DFT results

Cs2Te3 (Cmc21, No. 36) by PBEsol → E_form -0.75 eV/atom
Ba2HfS2Se2 (I4/mmm) by HSE06 → E_form -2.11 eV/atom